Computed values

At the r²SCAN level, a Ga atom (bonded to 4 O; 3.30 Å from the defect) at an O vacancy holding one H (charge +1; as H on metal; the missing O was bonded to 2 Ga and 1 Zn; nearest metals Zn at 2.0 Å, Ga at 2.5 Å, Ga at 3.3 Å, In at 3.6 Å and In at 3.7 Å) in underdense amorphous InGaZnO$_{4}$ of density 4.75 g/cm³ (remark: such values missed their lab check; a learned potential made the glass; includes a lasting rearrangement of the glass) shows a ⁷¹Ga C_Q of 18.1 MHz and a η$_{Q}$ of 0.82.